{"formula": "wurtzite GaN", "sg": "P63mc", "case": "Mn on Ga's site, charge +1, spin 3/2, about Cs symmetry, nucleus: Mn with 4 N at 1.87 to 1.91 Å, part of the defect and with the most spin", "xc": "DD-PBE0 on HSE06 geometries", "remark": "transition-metal guests' couplings missed their lab check; the orbital term is left out, and may be large", "isotropic ⁵⁵Mn HFC a_iso [MHz]": -88.3, "A_aniso(⁵⁵Mn) (A∥ = A_iso + 2A_aniso) [MHz]": -28.2}